Simulation summary

Task: estimate the HSE06 result for Sr2PdCu4Sb3 in P-4m2.
Answer: density of states within about 0.4 eV of the Fermi energy 0.227 states/eV per atom

Q: What does r2SCAN give for a neutral vacant Sr site (site 3 of 4) in Sr3Mg2 in P4/mmm, No. 123 (cell size N_atoms = 40)?
A: The density of states within about 0.4 eV of the Fermi energy is 0.999 states/eV per atom.